Computed values

Crystal	Symmetry	System	Functional	Remark	Result
SnW2MoS8	Pmm2	As on the S site (As_S) (next to 1 Mo and 2 W), 1 in 16	DFT (r2SCAN)	-	DOS near EF (about ±0.4 eV) 0.294 states/eV per atom
CoPtNiSi3	R3m	neutral vacant Si site (Va_Si) (next to 1 Co, 3 Ni, 3 Pt and 3 Si), 24-atom cell, from the pure elements	DFT (r2SCAN)	-	E_f 2.07 eV
MgCd2S3	-	(10-10) film, about 10 Å thick ({211} on the underlying cubic axes), with Mn for the outermost Cd	DFT (PBEsol)	-	net spin moment 0.56 Bohr magnetons per atom
Ga7Al3	C2/m	(100) surface, 7.4 Å film	DFT (r2SCAN)	-	DOS near EF (about ±0.2 eV) 0.367 states/eV per atom
Fe2Co2Al7	C2/m	-	DFT (PBEsol)	-	a-axis length 6.106 Å; b 7.385 Å; cell length c 6.438 Å
SrBi2O4	C2/m	Na on the Bi site (Na_Bi) (site 2 of 2), 1 in 8	r2SCAN+rVV10	-	a-axis length 19.13 Å; b 4.336 Å; cell length c 5.951 Å; average distance from the dopant site to its 4 nearest neighbors 2.310 Å; volume change per atom -0.843 %
Cu2NiO3	Pmmn	(010) slab, 9.3 Å film	DFT (PBEsol)	not the ground state; doubtful	maximum site-projected spin moment 0.743 μB
AuCuSn2	R-3	(11-20) slab, 3.7 Å film	DFT (r2SCAN)	-	mean nearest-neighbour distance 2.612 Å; z_max − z_min of the slab's atomic positions 2.360 Å; minimum interatomic distance 2.563 Å
Sr2Au4Ge3As	P-4m2	neutral vacant Ge site (Va_Ge) (4-fold site), 30-atom cell, from the pure elements	hybrid DFT (HSE06)	doubtful: it includes the strain energy of another functional's geometry	E_f -0.03 eV
HfAl	-	(110) film, about 12 Å thick	DFT (LDA)	-	workfunction 3.48 eV
CaCu3Se3	R-3	Sc on the Ca site (Sc_Ca), 1 in 4	r2SCAN+rVV10	-	DOS near EF (about ±0.4 eV) 0.550 states/eV per atom
ordered LuSe0.5S0.5	P4/mmm	-	DFT (PBEsol)	-	DOS near EF (about ±0.4 eV) 0.403 states/eV per atom; G_VRH 38.79 GPa; isotropic Young's modulus in the Voigt–Reuss–Hill (VRH) scheme 103.3 GPa; mixing energy relative to LuS and LuSe in the Fm-3m structure 28.91 meV atom⁻¹; polycrystalline Poisson's ratio ν (Hill average) 0.332
Co2GaGe2	P-3m1	(0001) slab, 18.9 Å film	r2SCAN+rVV10	doubtful: it includes the strain energy of another functional's geometry	surface energy γ 1.41 J/m2
ordered Cd0.6Zn0.4S0.4Te0.6	Imm2	-	DFT (PBEsol)	-	computed width of the largest electronic gap close to EF 0.624 eV; computed HOMO-LUMO gap 0.624 eV
Na2BaMgP2O8	P-3	N substituting for O (5-fold site), 1 in 24	SevenNet-l3i5+D3(BJ) (machine-learned potential)	-	substitutional energy 5.24 eV
HfTiN	P3m1	O on the N site (O_N), 1 in 9	DFT (PBEsol)	-	DOS near EF (about ±0.4 eV) 0.742 states/eV per atom